Formula & Space group & Functional & Result \\
\hline
Sr2Au7Ga12 & P-3, trigonal & DFT (r2SCAN) & states at Fermi level with spin-orbit coupling 0.33 per eV per atom \\
C7H11O15S2Sc3 & P-1, triclinic & r2SCAN+rVV10 & mean Bader basin volume (Sc) 8.5 Å³; mean Bader basin volume (H) 3.0 Å³; mean Bader basin volume (C) 9.2 Å³; mean Bader basin volume (O) 16.6 Å³; mean Bader basin volume (S) 5.1 Å³ \\
Sc2TiPt9 & P4/mmm & DFT (r2SCAN) & electrons per atom (filled shells, Sc 3d) 1.8; band centre from the Fermi level (filled shells, Sc 3d) -3.17 eV; electrons per atom (filled shells, Ti 3d) 2.7; band centre from the Fermi level (filled shells, Ti 3d) -3.02 eV; electrons per atom (filled shells, Pt 5d) 8.9; band centre from the Fermi level (filled shells, Pt 5d) -3.54 eV \\
HfZr2Co4As4 & Pm & DFT (r2SCAN) & states at the Fermi level 0.37 per eV per atom \\
Cr2Co9Ni & P4/mmm, tetragonal & DFT (r2SCAN) & magnetisation 0.73 T; spin polarisation at Fermi level -81 % \\
Ba8As2P3 & Cmmm, orthorhombic & r2SCAN+rVV10 & volume 37 Å³/atom \\
Y3Cu7Al2 & R-3m, rhombohedral & DFT (r2SCAN) & width of hyperbolic range 0.00 eV; mean interband ε2 from 800 to 2500 nm 40 \\
La2MgZrO & P4/mmm, tetragonal & DFT (r2SCAN) & volume 24 Å³/atom \\
LaB12H12 & P31c, trigonal & hybrid DFT (HSE06) & calculated band gap 0.5 eV \\
CdScInCl6 & P312, trigonal & r2SCAN with spin–orbit coupling & r2SCAN gap with the coupling 2.56 eV \\
Gd2CI & P63/mmc, hexagonal & DFT (r2SCAN) & permittivity at 633 nm (ε1) 6.1; permittivity at 633 nm (ε2) 4.5 \\
CaCuAs2 & Pnma, orthorhombic & DFT (r2SCAN) & reflectance (450 nm) 40 %; reflectance (550 nm) 33 %; reflectance (633 nm) 31 %; reflectance (650 nm) 31 % \\
Ca5AgAu2 & I4/mcm, tetragonal & DFT (r2SCAN) & states at the Fermi level 0.59 per eV per atom \\
Ba3GaSn3 & C2/m, monoclinic & DFT (r2SCAN) & mean Bader charge (Ba) 1.18 e; mean Bader charge (Ga) -0.42 e; mean Bader charge (Sn) -1.04 e \\
Ca3Mg4Au4 & Immm, orthorhombic & DFT (r2SCAN) & volume 23 Å³/atom \\
Ta3Mn3N & I41md & DFT (r2SCAN) & net spin moment (with spin-orbit coupling) 2.67 μB per formula unit \\